Computed values

Compound & Space group & Case & Method & Remark & Result \\
\hline
Pd$_{2}$Te & - & (001) surface slab, thickness ≈ 12 Å, Pt substituted for the outermost Pd & PBEsol & - & electronic density of states near the Fermi level (within about 0.2 eV) 0.498 states/eV per atom \\
TiVAl$_{2}$ & - & (100) surface slab, ~8 Å thick ({110} of the parent tetragonal lattice), outermost Al replaced by In & r2SCAN & doubtful & electronic density of states near the Fermi level (within about 0.2 eV) 0.654 states/eV per atom; spin polarization P close to the Fermi level -11.85 %; maximum local spin moment 1.778 μB \\
Z phase (TaCrN) & - & (100) surface plane, t$_{film}$ = 6.0 Å & PBEsol & - & electronic density of states near the Fermi level (within about 0.2 eV) 0.786 states/eV per atom \\
LaAuZn$_{2}$Si(010) surface & Imm2 & t$_{film}$ = 12.7 Å & r2SCAN & - & electronic density of states near the Fermi level (within about 0.2 eV) 0.403 states/eV per atom \\
ordered Sr$_{0.5}$Ca$_{0.5}$Ga & Amm2 & - & PBEsol & - & electronic density of states near the Fermi level (within about 0.2 eV) 0.547 states/eV per atom; average v$_{F}$ 4.740 10⁵ m/s \\
WAgCu & I4mm & - & SCAN+rVV10 & - & electronic density of states near the Fermi level (within about 0.2 eV) 0.524 states/eV per atom; average v$_{F}$ 5.444 10⁵ m/s \\
GaSb (gallium(III) antimonide) & I$\bar{4}$m2 & - & HSE06 & - & electronic density of states near the Fermi level (within about 0.2 eV) 0.332 states/eV per atom; average v$_{F}$ 13.98 10⁵ m/s \\
YTaAl & P4/nmm & (100) surface, 6.1 Å film & PBEsol & - & electronic density of states near the Fermi level (within about 0.2 eV) 1.390 states/eV per atom \\
SrPd$_{2}$InSi(100) surface & P4/nmm & t$_{film}$ = 8.7 Å & r²SCAN+SOC & - & electronic density of states near the Fermi level (within about 0.2 eV) 0.644 states/eV per atom \\
Nb3Ag2 & I4/mmm & (110) surface, 9.5 Å film & PBEsol & - & electronic density of states near the Fermi level (within about 0.2 eV) 0.697 states/eV per atom \\
Hf2Co3Al & P63/mmc & (10-10) surface, 8.7 Å film & r2SCAN & doubtful: the cells may be in different spin or electronic states, so their differences needn't come from the stated change & electronic density of states near the Fermi level (within about 0.2 eV) 0.728 states/eV per atom \\
Co$_{2}$PtSi$_{2}$ & - & (100) surface slab, about 13 Å thick, orientation given in the ordered crystal's axes, with nickel in place of the outermost cobalt & OFR2 & - & electronic density of states near the Fermi level (within about 0.2 eV) 0.651 states/eV per atom \\
AuCuZn$_{2}$(100) surface & Pmmn & t$_{film}$ = 4.4 Å & r²SCAN+D3(BJ)-ATM & doubtful & electronic density of states near the Fermi level (within about 0.2 eV) 0.297 states/eV per atom \\
CoPt$_{2}$O$_{6}$ & P$\bar{3}$1m & - & r2SCAN & - & electronic density of states near the Fermi level (within about 0.2 eV) 0.326 states/eV per atom; spin polarization P close to the Fermi level -88.73 %; maximum local spin moment 2.909 μB \\
Mn$_{5}$Ge(100) surface & Cmmm & t$_{film}$ = 3.7 Å & HSE06 & - & electronic density of states near the Fermi level (within about 0.2 eV) 0.428 states/eV per atom; spin polarization P close to the Fermi level -29.93 %; maximum local spin moment 3.975 μB \\
TiVCrMn & P4mm & - & SG4 & - & electronic density of states near the Fermi level (within about 0.2 eV) 0.991 states/eV per atom; average v$_{F}$ 3.852 10⁵ m/s \\
MgNi$_{5}$ & - & (010) surface slab, thickness ≈ 11 Å, Au substituted for the outermost Ni & PBEsol & - & electronic density of states near the Fermi level (within about 0.2 eV) 0.945 states/eV per atom; spin polarization P close to the Fermi level -53.94 %; maximum local spin moment 0.469 μB \\
Pt$_{4}$Ni$_{5}$(110) surface & C2/m & t$_{film}$ = 13.3 Å & r2SCAN & - & electronic density of states near the Fermi level (within about 0.2 eV) 0.910 states/eV per atom; spin polarization P close to the Fermi level -65.00 %; maximum local spin moment 1.096 μB \\
Sc$_{5}$PtAu$_{4}$(101) surface & P4/mmm & t$_{film}$ = 9.9 Å & r2SCAN & - & electronic density of states near the Fermi level (within about 0.2 eV) 0.651 states/eV per atom \\
MnFe$_{3}$Co & - & (010) surface slab, roughly 8 angstroms thick, using the ordered phase's crystallographic axes & HSE06 & - & electronic density of states near the Fermi level (within about 0.2 eV) 0.334 states/eV per atom; spin polarization P close to the Fermi level -39.90 %; maximum local spin moment 3.871 μB \\
NiCu$_{5}$Al$_{6}$(010) surface & Cmmm & t$_{film}$ = 18.5 Å & HSE06 & - & electronic density of states near the Fermi level (within about 0.2 eV) 0.160 states/eV per atom \\
AgBrCl & Cm & 2D slab, 2 ML & r2SCAN & - & electronic density of states near the Fermi level (within about 0.2 eV) 0.703 states/eV per atom \\
TaSiP & P4/nmm & (100) surface, 8.5 Å film & r2SCAN & - & electronic density of states near the Fermi level (within about 0.2 eV) 0.388 states/eV per atom \\
L12 TaRh$_{3}$(111) surface & Pm$\bar{3}$m & t$_{film}$ = 8.9 Å & optB88-vdW & - & electronic density of states near the Fermi level (within about 0.2 eV) 1.037 states/eV per atom \\